Simulation summary

When a neutral vacant Ga site in ZrCuGa in Imm2 (24-atom cell, from the pure elements) is calculated with HSE06 (remark: doubtful: it includes the strain energy of another functional's geometry), the formation enthalpy is 3.20 eV. When the (1 1 0) facet of V₅RhPt₄ in P4/mmm (7.6 Å film) is calculated with HSE12s, the density of electronic states g(E) within roughly 0.2 eV on either side of the Fermi level is 0.907 states/eV per atom. When the (1 1 0) facet of MgAg₂Cu in Fm-3m (8.9 Å film) is calculated with r²SCAN, the E_surf is 1.06 J/m2. We ran vdW-DF2 on La₂Ir₃CoSi₄ in P-4m2 and found that its density of electronic states g(E) within roughly 0.4 eV on either side of the Fermi level is 0.515 states/eV per atom. We ran r²SCAN on substitutional Fe on the Ru site in Ca₂LaRuO₆ in R-3 (1 in 4) and found that its lattice constant a is 5.899 Å, its lattice parameter c is 13.79 Å, its average distance from the dopant site to its 6 nearest neighbors is 1.889 Å and its change in average atomic volume is -1.456 %. When the (0 1 0) facet of RhAsS in Pca2₁ (5.8 Å film) is calculated with r²SCAN, the ionization energy is 5.09 eV. When the (0 0 1) facet of In₂Te in C2/m (12.6 Å film) is calculated with r²SCAN (remark: doubtful: it includes the strain energy of another functional's geometry), the E_surf is 0.09 J/m2. When the (1 1 0) facet of Ba₃Ag₄Sn₂ in C2/m (8.9 Å film) is calculated with r²SCAN, the density of electronic states g(E) within roughly 0.2 eV on either side of the Fermi level is 0.722 states/eV per atom. When the (100) surface of CaAg2GaS4 in I-42m (6.8 Å film) is calculated with HSE06, the calculated band gap is 0.00 eV. When a (10-11) film of Ta7Cr6 (about 8 Å thick, with Co for the outermost Cr) is calculated with r²SCAN (remark: doubtful), the electron work function is 4.19 eV. When the (11-20) facet of Mn₂Fe₅Co in P-6m2 (6.1 Å film) is calculated with r²SCAN (remark: doubtful), the E_surf is 1.76 J/m2. We ran LDA on substitutional Te on the I site in AlSeI in C2/m (1 in 12) and found that its calculated largest spacing between adjacent energy levels near the Fermi level is 0.831 eV and its calculated gap between the highest occupied and lowest unoccupied levels is 0.274 eV. We ran HSE06 on a (110) slab of Zr₂PdAl (about 11 Å thick, with Si for the outermost Al) and found that its electron work function is 3.57 eV. When substitutional N on the O site in GdNiO₃ in R-3c (8.33% N) is calculated with r²SCAN, the density of electronic states g(E) within roughly 0.4 eV on either side of the Fermi level is 0.192 states/eV per atom, the spin polarization ratio near the Fermi energy is 68.20 %, the total spin magnetic moment of the cell is 31 μ_B and the maximum site-projected spin moment is 6.926 μ_B. We ran PBEsol on PdTl2F6 in P-3m1 and found that its V/N is 15.8 Å3/atom. We ran r²SCAN on Sc₂Pt₄Zn₃ in C2/m and found that its V/N is 15.6 Å3/atom.